Within GGA-PBE, Cr4FeCoB4 (space group No. 83) is found to have a near-Fermi-level density of states (DOS, window half-width ≈ 0.4 eV) of 0.880 states/eV per atom, a spin polarization ratio near the Fermi energy of -4.19 % and a largest local magnetic moment (spin contribution) of 1.627 μB.